First-principles data

- cubic silver (Ag) in Fm-3m, (557) surface, unreconstructed, vicinal to (111): r²SCAN+rVV10 on rescaled PBEsol geometries (remark: not checked against measurements) surface energy per unit area 1.25 J m-2; vs lab value: Ag (Fm-3m): mean surface energy = 1.14 J/m² (crystal-vapour)
- m-Hf0.5Zr0.5O2 (010) slab in vacuum (P21/c, 12 cation layers), Hf and Zr in alternate planes, bare: LDA on r²SCAN+rVV10 geometries (remark: not checked against measurements) surface energy per unit area (mean of both faces) 1.67 J m-2, relative energy with the bulk monoclinic (P21/c) phase set to zero 230.3 meV per cation, absolute vacuum-level difference between the two surfaces 0.08 eV
- m-ZrO2 (111) slab in vacuum (P21/c, 5 cation layers), with 2 × (O replaced by 2 F) on each face per 49 Å² cell: one-shot HSE06 on r²SCAN+rVV10 orbitals and geometries (remark: not checked against measurements) surface energy per unit area (mean of both faces, relative to the crystal and free HF and H2O at 0 K) -0.04 J m-2, relative energy (references: monoclinic P21/c bulk, free HF and free H2O, 0 K) -13.1 meV per cation, surface reaction energy for HF on the bare film, per O swapped for 2 F with H2O eliminated (negative if downhill) -1.981 eV, ionisation energy minus that of the adsorbate-free film (taken from the bulk valence band edge, mean of both sides) 1.26 eV
- unsupported 5-cation-layer HfO2 (101) slab cleaved from the tetragonal P42/nmc phase, indexed on a 3.6 × 3.6 × 5.2 Å cell, with 1 × (O added as a peroxide) on each face per 45 Å² cell: LDA on r²SCAN+rVV10 geometries (remark: not checked against measurements) surface energy per unit area (mean of both faces, relative to the crystal and free O2 at 0 K) 1.28 J m-2, relative energy (references: bulk monoclinic P21/c and free O2, 0 K) 472.2 meV per cation, ΔE_bulk of the parent phase relative to the m-phase (P21/c) 114.6 meV per cation, oxygen adsorption energy E_ads per adatom in the peroxo configuration, with respect to the clean film and O2 (exothermic if negative) -0.545 eV, absolute vacuum-level difference between the two surfaces 0.00 eV
- unsupported (100) slab of rutile TiO2 (space group P42/mnm) containing 6 cation layers, 2×2 cell, with 1 NH3 taken up on each face per 54 Å² cell: r²SCAN on r²SCAN+rVV10 geometries (remark: not checked against measurements) surface energy per unit area (mean of both faces, relative to the crystal and free NH3 at 0 K) 0.54 J m-2, integral adsorption energy per NH3, starting from the uncovered film (negative for exothermic uptake) -1.278 eV
- hexagonal ruthenium (Ru) in P6_3/mmc, (01-19) surface, unreconstructed, vicinal to (0001): LDA on rescaled PBEsol geometries (remark: not checked against measurements) surface energy per unit area 3.49 J m-2
- a free-standing (11-20) film of 5 cation layers cut from α (corundum, R-3c) Al2O3, indexed on a 4.8 × 4.8 × 13.0 Å cell, bare: r²SCAN on r²SCAN+rVV10 geometries (remark: not checked against measurements) surface energy per unit area (mean of both faces) 2.29 J m-2, energy relative to the bulk α (corundum, R-3c) phase 508.1 meV per cation, absolute vacuum-level difference between the two surfaces 0.00 eV
- free-standing (100) film of 4 cation layers cut from body-centred tetragonal (P42/mnm) GaN, indexed on a 5.5 × 5.5 × 3.2 Å cell, bare: HSE06 on r²SCAN+rVV10 geometries (remark: not checked against measurements) surface energy per unit area (mean of both faces) 1.20 J m-2, total energy minus that of bulk wurtzite (B4, P63mc) 428.4 meV per cation, energy of the crystal that it was cut from relative to the bulk wurtzite (P63mc) phase 103.4 meV per cation, absolute vacuum-level difference between the two surfaces 0.00 eV
- orthorhombic rhodium silicide (RhSi) in Pnma, (101) surface, outer planes as cut: Rh2/Rh2/Si/Si at depths of 0.0/1.7/1.9/2.4 Å, axes: 5.6 × 3.1 × 6.4 Å: optB88-vdW//rev-vdW-DF2 (remark: not checked against measurements) surface energy per unit area (at mid-range chemical potentials) 3.81 J m-2
- β-Ga2O3(100) slab in vacuum (6 cation layers, bulk space group C2/m), indexed on a 12.2 × 3.0 × 5.8 Å cell, 2×1 cell, with 1 × (O replaced by 2 F) on each face per 35 Å² cell: r²SCAN on r²SCAN+rVV10 geometries (remark: not checked against measurements) surface energy per unit area (mean of both faces, relative to the crystal and free HF and H2O at 0 K) 0.44 J m-2, energy relative to the bulk β (C2/m) phase and free HF and H2O at 0 K 80.3 meV per cation, surface reaction energy for HF on the bare film, per O swapped for 2 F with H2O eliminated (negative if downhill) -0.523 eV, absolute vacuum-level difference between the two surfaces 0.00 eV
- (0001) slab in vacuum with 7 cation layers cleaved from bulk wurtzite AlN (space group P6_3mc), 2×2 cell, with 3 × (OH⁻ added on the positive face and H⁺ added on the negative face) per 33 Å² cell: one-shot HSE06 on r²SCAN+rVV10 orbitals and geometries (remark: not checked against measurements) surface energy per unit area (mean of both faces, relative to the crystal and free H2O at 0 K) -0.03 J m-2, excess energy over bulk wurtzite (space group P63mc) and isolated H2O at 0 K -4.5 meV per cation